Calculated properties

With r²SCAN+rVV10, with independent particles, we obtain for BaHg$_{2}$Tl$_{2}$ (P4$_{2}$/mnm) a film extinction coefficient at 248 nm of 2.04 and an index of refraction of the film at 248 nm of 0.76.
Calculations on MgNiTe$_{2}$ (P$\bar{3}$m1) with r²SCAN with the gap of HSE06, with independent particles yield a film extinction coefficient at 248 nm of 1.78 and an index of refraction of the film at 248 nm of 3.01.
With r²SCAN+U with the gap of HSE06, with independent particles, we obtain for kusachiite (Bi$_{2}$CuO$_{4}$) a film extinction coefficient at 248 nm of 0.36 and an index of refraction of the film at 248 nm of 3.03.
Calculations on Pd$_{2}$CuCd (P4/mmm) with r²SCAN, with independent particles yield a film extinction coefficient at 248 nm of 1.81 and an index of refraction of the film at 248 nm of 1.49.
Calculations on Sr$_{4}$MnTi$_{3}$O$_{12}$ (R$\bar{3}$m) with r²SCAN+U with the gap of HSE06, with independent particles yield a film extinction coefficient at 248 nm of 1.03 and an index of refraction of the film at 248 nm of 2.81.
With r²SCAN+rVV10, with independent particles, we obtain for L10 AgSbTe$_{2}$ a film extinction coefficient at 248 nm of 1.86 and an index of refraction of the film at 248 nm of 1.16.
With r²SCAN, with independent particles, we obtain for NaTi2O4 (Pnma) a film extinction coefficient at 248 nm of 1.20 and an index of refraction of the film at 248 nm of 2.66.
Calculations on Sc$_{2}$RuAg$_{3}$ (P4/mmm) with r²SCAN, with independent particles yield a film extinction coefficient at 248 nm of 2.54 and an index of refraction of the film at 248 nm of 1.52.
With r²SCAN, with independent particles, we obtain for spinel LiTi$_{2}$O$_{4}$ a film extinction coefficient at 248 nm of 0.68 and an index of refraction of the film at 248 nm of 2.27.
With r²SCAN, with independent particles, we obtain for LaAg$_{2}$Si$_{2}$ (I4/mmm) a film extinction coefficient at 248 nm of 2.02 and an index of refraction of the film at 248 nm of 2.08.
Calculations on shandite-type Ni$_{3}$Sn$_{2}$S$_{2}$ (R$\bar{3}$m) with r²SCAN+rVV10, with independent particles yield a film extinction coefficient at 248 nm of 1.83 and an index of refraction of the film at 248 nm of 2.18.
With r²SCAN, with independent particles, we obtain for AlTa$_{3}$N$_{4}$ (Pm$\bar{3}$m) a film extinction coefficient at 248 nm of 0.88 and an index of refraction of the film at 248 nm of 2.06.